Calculated properties

With TASK on r2SCAN geometries, we obtain for 4H-SiC (P63mc) doped with 3.8×10²⁰ cm⁻³ As (0.781% of the Si sublattice) (periodically repeated neutral dopants, k site coordinated by 4 C, r2SCAN lattice constants of the pristine host, site symmetry 3m, no SOC) (remark: not checked against measurements; another form is close in energy, and other methods may prefer it) a ratio of doped to pristine band group velocity at the Fermi level, with supercell folding corrected for of 0.97, a spectral weight retained by the unfolded band at E_F of 95 %, an arsenic admixture in the band at the Fermi energy of 2.5 % and a projection of the pristine host band onto the atom the dopant replaces, at the Fermi surface of 0.4 %.
With rev-vdW-DF2, we obtain for C adlayer on the mixed Hf/N-terminated HfN(100) surface (A = 1.03 nm²) (remark: not checked against measurements; the surface itself rearranges; the program warned about an electronic state) an E_f per adsorbate at 7.8 nm⁻² (average, referenced to CH₄(g) and H₂(g)) of 2.90 eV and an E_f per adsorbate at 9.7 nm⁻² (average, referenced to CH₄(g) and H₂(g)) of 3.10 eV.
With RPBE on r2SCAN geometries, we obtain for Si impurity in RuAl (Pm3̄m) (chemical potentials bounded by the elemental phases or spontaneous vacancy formation, competing compounds not considered) (remark: the same calculation in r2SCAN missed its lab check; this route is in doubt) an equilibrium activation energy for diffusion by the Ru vacancy mechanism, relative to its most stable site (Ru-rich limit) of 4.81 eV, an activation energy for Al-vacancy-mediated diffusion at equilibrium under Ru-rich conditions, referenced to the most stable site of 5.10 eV, an activation energy for Ru-vacancy-mediated diffusion at equilibrium under Al-rich conditions, referenced to the most stable site of 1.18 eV and an equilibrium activation energy for diffusion by the Al vacancy mechanism, relative to its most stable site (Al-rich limit) of 6.55 eV.
Calculations on the aqueous cleavage of the Hf-O bond of Hf(OH)3-OHf(OH)3 (a cluster model of HfO2) by acid hydrolysis with H3O⁺ (3 further explicit waters, etchant at 1 mol/L, hydrolysis) with ωB97M-V/SMD//B3LYP-D4 (remark: this method missed its lab check; the metal has fewer neighbors than in many solids, so may react far more easily than its film; the metal may hold too few waters; ωB97M-V's barriers on metals are below measured ones; forms with a further bridge, which can be much lower, were left out) yield a Δ‡G at 25 °C (greatest increase from the reactants or any preceding local minimum) of 69.6 kJ/mol and a lg(k/s⁻¹) per bond from Eyring theory at 25 °C and c(etchant) = 1 mol/L of 0.6.
Calculations on Mo on Zr's site in monoclinic ZrO2 (P21/c) (net spin 2 μB at charge 0 and 3 μB at charge -1) with HISS (remark: from an extrapolated curve; such barriers missed their lab check, and real ones can be far lower) yield a classical electron capture barrier at charge 0 from the configuration coordinate diagram of 0.02 eV.
With r2SCAN + T-matrix and Boltzmann transport, we obtain for the Cl_N defect in BN (F4̄3m) (+1 charge state with 1 unpaired e⁻, excluding scattering by free carriers) (remark: this method missed its lab check on dopants that give free carriers; the defect's scattering is probably a little low; leaves out scattering by the defect's spin or reorientation) a defect concentration at which κ_latt(300 K) is 10% below its defect-free value of 5.2e+18 cm⁻³ and a defect concentration at which κ_latt(300 K) is 50% below its defect-free value of 9.4e+19 cm⁻³.
With HSE06 (partly with r2SCAN force constants) + T-matrix and Boltzmann transport, we obtain for the F_O defect in monoclinic HfO₂ (P2₁/c) (three-coordinate oxygen site, charge state -1, defect density 1 × 10^20 cm^-3, without electron-phonon scattering, orientationally averaged) (remark: the same calculation in r2SCAN missed its lab check on dopants that give free carriers; the defect's scattering is probably a little low; the change in the bonds probably reaches beyond the atoms calculated; the host's anharmonic force constants fit less well than usual) a lattice thermal conductivity κ_L at 300 K including only the force-constant perturbation of the defect of 11.5 W/m·K.
Calculations on substitutional Y solute on the Ru site at a coherent (111) twin boundary in Ru (Fm3̄m) with RPBE on r2SCAN geometries (remark: not checked against measurements; the reference site may not be converged) yield an E_seg at the site nearest the fault plane, negative for binding of 0.511 eV and a segregation energy at the lowest-energy site near the fault (negative = bound) of -0.121 eV.